Simulation summary

bare Mo(110), surface Mo atom (bonded to 10 Mo, and to N of the adsorbate; 0.1 Å above the adsorbate-free surface's top heavy atom; one of 2 alike) beside intact adsorbed N2H4, coverage 0.89 per nm²
functional: r²SCAN on r²SCAN+rVV10 geometries
initial-state Bader charge of Mo (no core hole): 0.15 e
Mo Bader charge (core-hole state, incl. hole charge): -0.29 e